Computed values

## Ge4SnSiN8 [R3m]
PBEsol results
me*: 0.41 m₀

## Ge8S3Se3Te2 [Cm]
r2SCAN+SOC results
me*: 0.25 m₀